Calculated properties

compound, case, method, remark, result
reaction Ru(C6H6)(tmm)* → Ru(tmm)* + C6H6* on Ru(0001), tmm: trimethylenemethane, r²SCAN+rVV10//rev-vdW-DF2, "the same calculation in rev-vdW-DF2 missed its lab check; the path may rise further; only an estimate, as no saddle converged", activation barrier from the adsorbed reactant 1.17 eV; energy of the transition state relative to the gas-phase reactant -0.93 eV
breakdown of CCC already adsorbed on Si-terminated NiSi2(111) into C2* and adsorbed C, -, rev-vdW-DF2, this method missed its lab check; the surface itself rearranges, activation barrier from the adsorbed reactant 1.62 eV
"Br atom transfer from adsorbed Al(CH3)BrCl to the Al-terminated Al3Ti(110) surface, leaving Al(CH3)Cl*", -, r²SCAN+rVV10//rev-vdW-DF2, the same calculation in rev-vdW-DF2 missed its lab check; the top lies below the separated reactants or products, activation barrier from the adsorbed reactant 0.14 eV; energy of the transition state relative to the gas-phase reactant -1.77 eV
"F atom transfer from adsorbed SiH3F to the Si-terminated Mo5Si3(110) surface, leaving SiH3*", -, optB88-vdW//rev-vdW-DF2, the same calculation in rev-vdW-DF2 missed its lab check; it probably has a faster way to split, activation barrier from the adsorbed reactant 1.26 eV; energy of the transition state relative to the gas-phase reactant 0.13 eV
dissociation step *CCO → *CO + *C on the (111) facet of Mo, -, rev-vdW-DF2, this method missed its lab check, activation barrier from the adsorbed reactant 0.72 eV
CH2OH* → CHOH* + H* on Ru/Si-terminated RuSi(110) with the CsCl structure, -, optB88-vdW//rev-vdW-DF2, the same calculation in rev-vdW-DF2 missed its lab check, activation barrier from the adsorbed reactant 0.72 eV
the reaction W(C2H4)* → W* + C2H4* on W(110), -, r²SCAN+rVV10//rev-vdW-DF2, the same calculation in rev-vdW-DF2 missed its lab check, activation barrier from the adsorbed reactant 0.44 eV
decomposition of adsorbed cyclic CH(SiH)CHCHCHCH to adsorbed cyclopentadienyl and adsorbed SiH on the silicon-terminated (011) surface of PtSi (axes ordered b < a < c), -, r²SCAN+rVV10//rev-vdW-DF2, the same calculation in rev-vdW-DF2 missed its lab check, activation barrier from the adsorbed reactant 0.93 eV
reaction Ta(N(CH3)2)2(NH2)* → Ta(N(CH3)2)2* + NH2* on N-terminated ε-TaN(10-11), -, rev-vdW-DF2, this method missed its lab check, activation barrier from the adsorbed reactant 0.73 eV
elementary step Al(CH3CH(CH2)CH3)3I* → Al(CH3CH(CH2)CH3)3* + I* on the Al termination of θ-CuAl2(001), -, optB88-vdW//rev-vdW-DF2, the same calculation in rev-vdW-DF2 missed its lab check, activation barrier from the adsorbed reactant 0.42 eV
the reaction CHNH2* → CNH2* + H* on Si-terminated TaSi2(10-12), -, optB88-vdW//rev-vdW-DF2, the same calculation in rev-vdW-DF2 missed its lab check; the surface itself rearranges, activation barrier from the adsorbed reactant 0.96 eV
the reaction CH3CHCH* → CH3CCH* + H* on Ni(111), -, RPBE//rev-vdW-DF2, -, activation barrier from the adsorbed reactant 0.40 eV
the reaction Al(N(CH3)2)2F* → Al(N(CH3)2)2* + F* on Al-terminated RuAl(100), -, r²SCAN+rVV10//rev-vdW-DF2, the same calculation in rev-vdW-DF2 missed its lab check, activation barrier from the adsorbed reactant 1.42 eV; energy of the transition state relative to the gas-phase reactant -2.28 eV
CCC* → C2* + C* on the Ni-terminated δ-Ni2Si(100) surface (b < a < c), -, optB88-vdW//rev-vdW-DF2, the same calculation in rev-vdW-DF2 missed its lab check; the surface itself rearranges, activation barrier from the adsorbed reactant 1.48 eV
the reaction MoOCl4* → MoCl4* + O* on Mo/N-terminated β-Mo2N(001), -, optB88-vdW//rev-vdW-DF2, the same calculation in rev-vdW-DF2 missed its lab check; it probably has a faster way to split, activation barrier from the adsorbed reactant 1.40 eV; energy of the transition state relative to the gas-phase reactant -4.91 eV
reaction Ti(N(CH3)2)(NH3)(Cp)* → Ti(HN(CH3)2)(NH2)(Cp)* on N/Ti-terminated TiN(100), -, optB88-vdW//rev-vdW-DF2, the same calculation in rev-vdW-DF2 missed its lab check; further bonds break past the saddle, activation barrier from the adsorbed reactant 1.06 eV
SiH2Cl* → SiHCl* + H* on the Si-terminated C54-TiSi2(111) surface, -, RPBE//rev-vdW-DF2, -, activation barrier from the adsorbed reactant 0.13 eV
reaction NbCp(CO)3* → NbCp(CO)2* + CO* on Si-terminated NbSi2(10-12), -, rev-vdW-DF2, "this method missed its lab check; the surface itself rearranges; the barrier may be too low, as DFT didn't follow the whole path; the barrier may be far too high, as the path may not begin at the reactant's lowest pose; an earlier saddle may be higher", activation barrier from the adsorbed reactant 0.45 eV
CH2CHC(O)CHCCC* dissociation to CH2CC(O)CHCCC* + H* at the (211) surface of iridium, -, optB88-vdW//rev-vdW-DF2, "the same calculation in rev-vdW-DF2 missed its lab check; the barrier may be far too high, as the path may not begin at the reactant's lowest pose", activation barrier from the adsorbed reactant 0.82 eV
reaction Al(iPr-amd)* → Al* + iPr-amd* on Al/Ni-terminated NiAl(110), "iPr-amd: N,N'-diisopropylacetamidinate", r²SCAN+rVV10//rev-vdW-DF2, the same calculation in rev-vdW-DF2 missed its lab check, activation barrier from the adsorbed reactant 2.40 eV
"H atom transfer from adsorbed CH3C(CH3)NH to the Al-terminated Al3Ta(110) surface, leaving CH3C(CH3)N*", -, rev-vdW-DF2, this method missed its lab check; a structure isn't fully relaxed; the program warned about an electronic state, activation barrier from the adsorbed reactant 1.14 eV; energy of the transition state relative to the gas-phase reactant -0.13 eV
the reaction chd* → cyclo[CH2CHCHCHCHCH]* + H* on Si-terminated Mo3Si(110), "chd: 1,3-cyclohexadiene", r²SCAN+rVV10//rev-vdW-DF2, the same calculation in rev-vdW-DF2 missed its lab check, activation barrier from the adsorbed reactant 0.74 eV; energy of the transition state relative to the gas-phase reactant -0.78 eV
reaction CH2C* → CH2* + C* on Sc/Si-terminated ScSi(010) (axes c < a < b), -, RPBE//rev-vdW-DF2, the program warned about an electronic state, activation barrier from the adsorbed reactant 1.79 eV
AlHI* dissociation to AlI* + H* at the (111) surface of copper, -, r²SCAN+rVV10//rev-vdW-DF2, the same calculation in rev-vdW-DF2 missed its lab check; an adsorbate has partly split, activation barrier from the adsorbed reactant 0.30 eV
the reaction C2H6* → C2H5* + H* on Rh(211), -, rev-vdW-DF2, this method missed its lab check, activation barrier from the adsorbed reactant 0.46 eV; energy of the transition state relative to the gas-phase reactant 0.07 eV
dissociation of adsorbed Si2H6 into SiH3SiH2* and H* on Si-terminated t-WSi2(112) (tetragonal), -, rev-vdW-DF2, this method missed its lab check, activation barrier from the adsorbed reactant 0.28 eV; energy of the transition state relative to the gas-phase reactant -0.11 eV
the reaction Al(CH2CHCH2)* → Al* + CH2CHCH2* on Al/Ir-terminated IrAl(110), -, optB88-vdW//rev-vdW-DF2, the same calculation in rev-vdW-DF2 missed its lab check, activation barrier from the adsorbed reactant 0.72 eV
*SiClF → *SiF + *Cl on the Si/Ti-terminated Ti5Si3(0001) facet, -, RPBE//rev-vdW-DF2, "the program warned about an electronic state; its magnetic state may differ from rev-vdW-DF2's; the barrier may be too low, as DFT didn't follow the whole path", activation barrier from the adsorbed reactant 0.37 eV
the reaction Si2Cl6* → 2 SiCl3* on Ni/Si-terminated NiSi(111), -, rev-vdW-DF2, "this method missed its lab check; only an estimate, as no saddle converged", activation barrier from the adsorbed reactant 0.71 eV; energy of the transition state relative to the gas-phase reactant 0.17 eV
Al(CH3CH(CH2)CH3)Cl2* decomposition to Al(CH3CH(CH2)CH3)Cl* + Cl* over the Al/Sc-terminated (111) surface of Al3Sc, -, RPBE//rev-vdW-DF2, -, activation barrier from the adsorbed reactant 0.08 eV; energy of the transition state relative to the gas-phase reactant -0.54 eV
SiClF(ads) → SiF(ads) + Cl(ads) on Si-terminated IrSi(011) (axes b < a < c), -, optB88-vdW//rev-vdW-DF2, the same calculation in rev-vdW-DF2 missed its lab check, activation barrier from the adsorbed reactant 0.46 eV
*CH3N(CH3)CH2CHN(C)CH3 → *CH3N(CH2)CH2CHN(C)CH3 + *H on the Al/Co-terminated CoAl(110) facet, -, rev-vdW-DF2, this method missed its lab check, activation barrier from the adsorbed reactant 0.67 eV